PBE run on ordered Mg0.125Zn0.875S [P3m1, No. 156] finished: ΔEf = -0.9 eV/atom
LDA run on Cu4SnSb10 [R3m] finished: ΔEf = 0.4 eV/atom
PET-OMAD-S (machine-learned potential) run on LiRhSc2 [Fm-3m, No. 225] finished: ΔEf = -0.5 eV/atom
PBE run on InAuSb2 [P3m1, No. 156] finished: ΔEf = 0.1 eV/atom
PET-OMat-S (machine-learned potential) run on rock-salt indium monophosphide [Fm-3m, No. 225] finished: ΔEf = 0.0 eV/atom [experiment: InP (F-43m): formation enthalpy = -88.7 kJ/mol, or -0.46 eV/atom (298 K)]
LDA run on pyrochlore calcium pyrotantalate (remark: doubtful: it includes the strain energy of another functional's geometry) finished: ΔEf = -3.4 eV/atom
PBE run on NdFeAuSi3 [P-6m2] finished: ΔEf = -0.3 eV/atom
revPBE+D3(BJ) run on CuBiPCl [Pmn21] (remark: doubtful: it includes the strain energy of another functional's geometry) finished: ΔEf = -0.2 eV/atom